Computed values

YAg2Si2 (I4/mmm) / r2SCAN / shear modulus: 58.7 GPa / Young's modulus: 149 GPa / Poisson ratio: 0.27 / density: 6.52 g/cm³ / hydrostatic bulk modulus: 106 GPa / universal anisotropy index: 0.11
La2CuBi4 (P-4m2) / r2SCAN+rVV10 / shear modulus: 32.5 GPa / Young's modulus: 82.7 GPa / Poisson ratio: 0.27 / density: 9.46 g/cm³ / hydrostatic bulk modulus: 59.5 GPa / universal anisotropy index: 0.35
La2NiGe2 (C2/m) / r2SCAN / shear modulus: 31.8 GPa / Young's modulus: 82.6 GPa / Poisson ratio: 0.30 / density: 6.97 g/cm³ / hydrostatic bulk modulus: 66.8 GPa / universal anisotropy index: 0.67
Sc4PtAg2In (R-3m) / r2SCAN / shear modulus: 35.7 GPa / Young's modulus: 95.4 GPa / Poisson ratio: 0.33 / density: 7.36 g/cm³ / hydrostatic bulk modulus: 96.2 GPa / universal anisotropy index: 0.77
Hf4Ru7Ge6 (Im-3m) / r2SCAN / shear modulus: 120 GPa / Young's modulus: 302 GPa / Poisson ratio: 0.26 / density: 11.6 g/cm³ / hydrostatic bulk modulus: 210 GPa / universal anisotropy index: 0.01
Sr3Zr2O7 (I4/mmm) / r2SCAN / shear modulus: 80.1 GPa / Young's modulus: 202 GPa / Poisson ratio: 0.26 / density: 5.16 g/cm³ / hydrostatic bulk modulus: 140 GPa / universal anisotropy index: 0.26
CaMo2O2(PO4)2 (C2/c) / r2SCAN+U / shear modulus: 71.6 GPa / Young's modulus: 180 GPa / Poisson ratio: 0.26 / density: 4.19 g/cm³ / hydrostatic bulk modulus: 123 GPa / universal anisotropy index: 0.33
Sr5P4 (Cmce) / r2SCAN+rVV10 / shear modulus: 28.8 GPa / Young's modulus: 71.9 GPa / Poisson ratio: 0.25 / density: 3.76 g/cm³ / hydrostatic bulk modulus: 47.3 GPa / universal anisotropy index: 0.46
Li2AgSb (F-43m) / r2SCAN / shear modulus: 24.2 GPa / Young's modulus: 62.5 GPa / Poisson ratio: 0.29 / density: 5.59 g/cm³ / hydrostatic bulk modulus: 50.3 GPa / universal anisotropy index: 6.8
Ni3AuSn6 (R-3m) / r2SCAN / shear modulus: 41.9 GPa / Young's modulus: 110 GPa / Poisson ratio: 0.31 / density: 9.07 g/cm³ / hydrostatic bulk modulus: 96.5 GPa / universal anisotropy index: 0.24
SrGeSe3 (C2/m) / r2SCAN+rVV10 / shear modulus: 16.6 GPa / Young's modulus: 43.0 GPa / Poisson ratio: 0.29 / density: 4.79 g/cm³ / hydrostatic bulk modulus: 32.9 GPa / universal anisotropy index: 1.1
ordered Ba1.5Ca1.5MoN4 (P2_12_12_1) / r2SCAN / shear modulus: 31.9 GPa / Young's modulus: 82.6 GPa / Poisson ratio: 0.30 / density: 4.76 g/cm³ / hydrostatic bulk modulus: 67.6 GPa / universal anisotropy index: 0.57
CaSc2Pd3 (P4/mmm) / r2SCAN / shear modulus: 32.2 GPa / Young's modulus: 86.2 GPa / Poisson ratio: 0.34 / density: 6.49 g/cm³ / hydrostatic bulk modulus: 87.9 GPa / universal anisotropy index: 0.06
CaYIr (C2/m) / r2SCAN / shear modulus: 23.4 GPa / Young's modulus: 59.8 GPa / Poisson ratio: 0.28 / density: 6.68 g/cm³ / hydrostatic bulk modulus: 36.9 GPa / universal anisotropy index: 2.1
SrV2O4 (Pmmn) / r2SCAN+U / shear modulus: 57.9 GPa / Young's modulus: 151 GPa / Poisson ratio: 0.30 / density: 4.66 g/cm³ / hydrostatic bulk modulus: 126 GPa / universal anisotropy index: 1.4
LaGe3 (R-3m) / r2SCAN / shear modulus: 33.8 GPa / Young's modulus: 87.4 GPa / Poisson ratio: 0.29 / density: 6.74 g/cm³ / hydrostatic bulk modulus: 69.9 GPa / universal anisotropy index: 0.21
ordered Zr0.5Ti1.5CSe (P3m1) / r2SCAN / shear modulus: 122 GPa / Young's modulus: 294 GPa / Poisson ratio: 0.21 / density: 6.09 g/cm³ / hydrostatic bulk modulus: 167 GPa / universal anisotropy index: 0.06
Fe2NbGe (Fm-3m) / r2SCAN / shear modulus: 89.4 GPa / Young's modulus: 229 GPa / Poisson ratio: 0.28 / density: 8.72 g/cm³ / hydrostatic bulk modulus: 175 GPa / universal anisotropy index: 0.19
lacunar spinel AlV4S8 (F-43m) / r2SCAN / shear modulus: 49.3 GPa / Young's modulus: 123 GPa / Poisson ratio: 0.25 / density: 3.54 g/cm³ / hydrostatic bulk modulus: 81.5 GPa / universal anisotropy index: 0.13
NiP2O6 (nickel metaphosphate) (C2/c) / r2SCAN+U / shear modulus: 61.0 GPa / Young's modulus: 152 GPa / Poisson ratio: 0.25 / density: 3.60 g/cm³ / hydrostatic bulk modulus: 98.6 GPa / universal anisotropy index: 0.47
NbIrSi (Pnma) / r2SCAN / shear modulus: 134 GPa / Young's modulus: 343 GPa / Poisson ratio: 0.28 / density: 11.7 g/cm³ / hydrostatic bulk modulus: 262 GPa / universal anisotropy index: 0.15
La4GePSe2 (P2/m) / r2SCAN+rVV10 / shear modulus: 41.5 GPa / Young's modulus: 104 GPa / Poisson ratio: 0.25 / density: 5.89 g/cm³ / hydrostatic bulk modulus: 70.6 GPa / universal anisotropy index: 1.1
Zr4Ga3Ge (Pmm2) / r2SCAN / shear modulus: 80.2 GPa / Young's modulus: 199 GPa / Poisson ratio: 0.24 / density: 7.04 g/cm³ / hydrostatic bulk modulus: 126 GPa / universal anisotropy index: 0.76
SrYAgTe3 (P2_1/m) / r2SCAN+rVV10 / shear modulus: 19.5 GPa / Young's modulus: 50.2 GPa / Poisson ratio: 0.29 / density: 5.89 g/cm³ / hydrostatic bulk modulus: 38.6 GPa / universal anisotropy index: 1.2